Q: What does r²SCAN+U give for O′3-type Co2Na3SbO6?
A: The mean phonon frequency (Na) is 223 cm-1, the mean phonon frequency (Co) is 207 cm-1, the mean phonon frequency (Sb) is 235 cm-1 and the mean phonon frequency (O) is 424 cm-1.

Task: estimate the r²SCAN+rVV10 result for MnOSe (Pnma).
Answer: mean on site force constant (Mn) 262 N/m, mean on site force constant (O) 177 N/m and mean on site force constant (Se) 138 N/m

Task: estimate the r²SCAN and HSE06 result for Cu2Nd2O5 (Pbam).
Answer: static dielectric constant 19.8

Q: What does DFT (r2SCAN) give for Zn4B6O12Te (I-43m)?
A: The rms displacement along one axis at 0 K (Zn) is 0.041 Å, the rms displacement along one axis at 0 K (B) is 0.049 Å, the rms displacement along one axis at 0 K (O) is 0.050 Å and the rms displacement along one axis at 0 K (Te) is 0.035 Å.

Q: What does r²SCAN with spin–orbit coupling give for electrons in chalcopyrite InGaP2 (I-42d)?
A: The Seebeck coefficient at 900 K (doping 1e+18 per cm³) is -502 μV/K, the Seebeck coefficient at 900 K (doping 1e+19 per cm³) is -332 μV/K, the Seebeck coefficient at 900 K (doping 1e+20 per cm³) is -236 μV/K and the Seebeck coefficient at 900 K (doping 1e+21 per cm³) is -125 μV/K.

Q: What does DFT (r2SCAN) give for PrSF (P4/nmm) (at a temperature of 600 K)?
A: The lattice thermal conductivity within one 100 nm grain (a) is 2.3 W/(m K), the lattice thermal conductivity within one 100 nm grain (b) is 2.3 W/(m K) and the lattice thermal conductivity within one 100 nm grain (c) is 2.0 W/(m K).

Q: What does HSE06 with spin–orbit coupling give for hole-type charge carriers in MgNaH3 (Pnma)?
A: The Seebeck coefficient at 300 K (doping 1e+18 per cm³) is 523 μV/K, the Seebeck coefficient at 300 K (doping 1e+19 per cm³) is 327 μV/K, the Seebeck coefficient at 300 K (doping 1e+20 per cm³) is 147 μV/K and the Seebeck coefficient at 300 K (doping 1e+21 per cm³) is 80 μV/K.

Task: estimate the r²SCAN with spin–orbit coupling result for n-type conduction in DyAsS (Pnma) (remark: The undoped crystal's own electrons and holes change the coefficient by 10 μV/K or more up to 10¹⁹ per cm³ at 300 K, up to 10²⁰ at 600 K and up to 10²⁰ at 900 K, and the second set's often at heavier doping and lower temperature too. Those values hang on the gap, and on giving electrons and holes the same relaxation time. r2SCAN usually makes a gap too narrow. In the DFT code and without spin-orbit coupling, HSE06 gives these bands a gap of 0.03 eV).
Answer: Seebeck coefficient at 900 K (doping 1e+18 per cm³) -74 μV/K, Seebeck coefficient at 900 K (doping 1e+19 per cm³) -94 μV/K, Seebeck coefficient at 900 K (doping 1e+20 per cm³) -162 μV/K and Seebeck coefficient at 900 K (doping 1e+21 per cm³) -67 μV/K